Calculated properties

Mg2NiAg (space group P4/mmm) by DFT-PBEsol (remark: without LO-TO splitting) -> highest Γ-point phonon frequency 290 cm⁻¹
TlInRuH6 (space group P312) by DFT-PBEsol -> m_e* 0.53 m0